AgCu<sub>2</sub>Pd<sub>3</sub>Ta<sub>2</sub> in I4/mmm, #139
functional: DFT (PBEsol)
remark: doubtful
energy of mixing from TaAg2Cu and TaPd2Cu in the P4/mmm structure: 0.099 meV/atom